Calculated properties

At the BLYP level, a 2D sheet of W₂ReMoS₆Se₂ (remark: doubtful: it includes the strain energy of another functional's geometry) shows an E_mix (reference: WMoS₃Se and WReS₃Se sheets of the same type) of 1.996 meV/atom.